## AuTi3C (P21/m)
r²SCAN results
L*: 76
a* (CIELAB colour): 0.00
yellowness (b*): 3
C*: 3

## Sc4C2BiAs (P-6m2)
r²SCAN results
remark: metallic, and in good metals electrons carry most of the heat
B/G ratio: 2.08
longitudinal sound velocity v_L: 5.37 km s⁻¹
transverse speed of sound: 2.91 km s⁻¹
average speed of sound: 3.25 km s⁻¹
T_Debye: 371 K
amorphous limit of the lattice thermal conductivity: 0.92 W/(m K)

## Gd2GeWO8 (I-4)
r2SCAN shifted to the HSE06 gap results
refractive index perpendicular to the c axis at 589 nm: 2.11
index of refraction for c-polarized light (589 nm): 2.04

## PbCuF6 (P-1)
r²SCAN results
magnetisation μ_0M: 0.11 T

## PuK2I4Br2 (C2/m)
HSE results
calculated band-gap energy: 1.45 eV

## TiMg3SrN4 (I41/a)
r2SCAN + spin-orbit coupling results
valence-band spin splitting: 0.00 meV
valence-band spin-splitting coefficient α: 0.00 eV Å
spin splitting of the conduction band: 0.00 meV
conduction-band spin-splitting coefficient α: 0.00 eV Å

## Zr2TiRh5 (Pbam)
r²SCAN results
Drude plasma energy ħΩ_p: 3.05 eV
Fermi velocity v_F (rms): 3.53 ×10⁵ m/s
resistivity–mean free path product (ρλ): 20.9 ×10⁻¹⁶ Ω m²
ω_p,min: 2.77 eV
plasma frequency along the direction where it is highest: 3.33 eV
best-axis ρλ: 19.3 ×10⁻¹⁶ Ω m²

## Ni3Zn2O8 (C2/m)
r2SCAN+U shifted to the HSE06 gap results
index of refraction at 589 nm along a principal axis tilted 4° from a: 2.96
RI at 589 nm (along b): 3.15
RI at 589 nm (close to the ab-plane normal): 3.28

## AuKF4 (I4/mcm)
r²SCAN results
average QTAIM atomic volume of K: 18.7 Å^3
average QTAIM atomic volume of Au: 18.2 Å^3
average QTAIM atomic volume of F: 15.7 Å^3

## AlCoCa2O5 (P1)
r2SCAN+U results
ΔH_f: -2.76 eV per atom

## TaNa5S4Cl2 (Amm2)
r2SCAN+rVV10 shifted to the HSE06 gap results
long-wavelength refractive index: 1.90
high-frequency dielectric constant: 3.61
refractive index at 589 nm: 1.98
birefringence in the long-wavelength limit: 0.042
Δn(589 nm): 0.052
Abbe coefficient: 15

## Nb2InS4 (Imm2)
r²SCAN results
optical reflectivity R at 450 nm: 42 %
optical reflectivity R at 550 nm: 36 %
optical reflectivity R at 633 nm: 33 %
optical reflectivity R at 650 nm: 32 %

## MgScGaS4 (Imma)
r²SCAN results
n-type DOS effective mass: 0.27 m_e
N_c at 300 K: 3.5e+18 cm⁻³
energy difference between the first and second conduction bands: 1.37 eV
m_h*: 0.94 m_e
hole density-of-states effective mass: 2.0 m_e
valence band effective density of states N_v at 300 K: 7.2e+19 cm⁻³

## Rb8O3Cl2 (C2/m)
r2SCAN + spin-orbit coupling results
valence-band spin splitting: 0.00 meV
valence-band spin-splitting coefficient α: 0.00 eV Å
spin splitting of the conduction band: 0.00 meV
conduction-band spin-splitting coefficient α: 0.00 eV Å

## BiCaLi (P-62m)
r2SCAN+rVV10 results
shortest Li–Bi bond length: 2.94 Å
shortest Ca–Bi bond length: 3.25 Å

## PdWV2 (Cmmm)
r²SCAN results
average V Bader charge: 0.71 e
average W Bader charge: -0.59 e
average Pd Bader charge: -0.83 e

## ScBaLiS3 (Cmcm)
r2SCAN shifted to the HSE06 gap results
calculated E_onset − E_g: 0.58 eV
direct absorption onset at α = 10 μm⁻¹: 3.62 eV
linear absorption coefficient (direct transitions, 589 nm): 0.00 per μm
maximum theoretical PV efficiency for a 0.5-micrometer-thick absorber (direct absorption only): 4.4 %

## TlLa2CuS4 (Cmcm)
r2SCAN+rVV10 results
shortest Cu–S bond length: 2.32 Å
shortest La–S bond length: 2.79 Å
shortest Tl–S bond length: 3.25 Å

## SnAu2Ca2 (C2/c)
r²SCAN results
DOS at E_F: 0.29 per eV per atom

## Sn3PtPd2La3 (P-62m)
r²SCAN results
platinum 5d occupation number per atom: 8.9
occupied Pt 5d band center relative to the Fermi level: -3.91 eV
tin 5s occupation number per atom: 1.4
occupied Sn 5s band center relative to the Fermi level: -7.76 eV
tin 5p occupation number per atom: 2.7
occupied Sn 5p band center relative to the Fermi level: -2.85 eV

## V6Mo5Ni (Immm)
r²SCAN results
DOS at E_F: 0.57 per eV per atom

## Al2ZnAg4La (R-3m)
r²SCAN results
ΔH_f: -0.18 eV per atom

## C11H12N2O4S (P-1)
r2SCAN+rVV10 results
average C Bader charge: 0.30 e
average H Bader charge: 0.07 e
average O Bader charge: -1.28 e
average N Bader charge: -1.39 e
average S Bader charge: 3.79 e

## B-Ta2O5 (C2/c)
r²SCAN results
effective hole mass parallel to b: 2.2 m_e
m* of holes at 5° from the c-axis: 4.8 m_e
m* of holes at 5° from the normal to (100): 12 m_e